Simulation summary

ordered PtSi0.75Ge0.25 (Pm, no. 6), uniaxially strained by -3% along [001]; HSE06 (remark: without LO-TO splitting); maximum zone-center phonon frequency (no LO-TO splitting): 411 cm-1
Ti (P6/mmm); EAM (force field) (remark: without LO-TO splitting); maximum zone-center phonon frequency (no LO-TO splitting): 285 cm-1
Y2ZnGeN4 (I-4, no. 82), in the Sc2ZnGeN4 lattice; PBEsol (remark: without LO-TO splitting); maximum zone-center phonon frequency (no LO-TO splitting): 774 cm-1
In5AlAs3Bi3 (P3m1, no. 156), -3% strain along [11-20], no Poisson relaxation; PBEsol (remark: without LO-TO splitting); maximum zone-center phonon frequency (no LO-TO splitting): 345 cm-1
Zn2Y2Cu2As3P (Cm, no. 8), +2% (001) biaxial strain, out-of-plane dimension fixed; r2SCAN (remark: without LO-TO splitting); maximum zone-center phonon frequency (no LO-TO splitting): 271 cm-1
Ca2CoZnO2Se2 (P3m1, no. 156); SevenNet-0 (machine-learned potential) (remark: not the ground state; without LO-TO splitting); maximum zone-center phonon frequency (no LO-TO splitting): 504 cm-1
PbRhCl6 (R-3m, no. 166), in the BaRhCl6 lattice; PBEsol (remark: without LO-TO splitting); maximum zone-center phonon frequency (no LO-TO splitting): 342 cm-1
ordered GaTe0.5Se0.5 (P-6m2, no. 187), uniaxially strained by +2.4% along [11-20]; r2SCAN+D3(BJ) (remark: without LO-TO splitting); maximum zone-center phonon frequency (no LO-TO splitting): 296 cm-1
ordered Zr0.5Ti0.5C (Pmmn, no. 59); PET-OMAD-S (machine-learned potential) (remark: without LO-TO splitting); maximum zone-center phonon frequency (no LO-TO splitting): 680 cm-1
Sc2InAlN4 (P2/m, no. 10); PBEsol (remark: without LO-TO splitting); maximum zone-center phonon frequency (no LO-TO splitting): 679 cm-1
MgY2SnO6 (R-3); PBEsol (remark: without LO-TO splitting); maximum zone-center phonon frequency (no LO-TO splitting): 649 cm-1
TlAl3P4 (P3m1, no. 156); r2SCAN (remark: without LO-TO splitting); maximum zone-center phonon frequency (no LO-TO splitting): 457 cm-1
Ni5Cu (P4/mmm, no. 123), in the Ni5Ag lattice; PBEsol (remark: without LO-TO splitting); maximum zone-center phonon frequency (no LO-TO splitting): 252 cm-1
IO2F (Cc); r2SCAN+D3(BJ) (remark: doubtful: it relaxed to a cell whose proportions differ from the given one's by over 8%; without LO-TO splitting); maximum zone-center phonon frequency (no LO-TO splitting): 890 cm-1
Na2RaSiS4 (I-42m, no. 121); r2SCAN (remark: without LO-TO splitting); maximum zone-center phonon frequency (no LO-TO splitting): 502 cm-1
ordered Ca0.8Sr0.2O (I4/m, no. 87); r2SCAN (remark: without LO-TO splitting); maximum zone-center phonon frequency (no LO-TO splitting): 422 cm-1